DFT results

Formula & Symmetry & Method & Result \\
\hline
SrAgRu$_2$O$_8$ & C2/m, no. 12 & DFT (r2SCAN) & mean Bader charge (Ag) 0.95 e; mean Bader charge (Sr) 1.71 e; mean Bader charge (Ru) 2.16 e; mean Bader charge (O) -0.87 e \\
Pt$_5$GaAl$_2$ & Pbam, no. 55 & DFT (r2SCAN) & absorption of a small sphere in water (400 to 700 nm) 14 μm²/μm³; absorption of a small sphere in water (700 to 1350 nm) 3.3 μm²/μm³ \\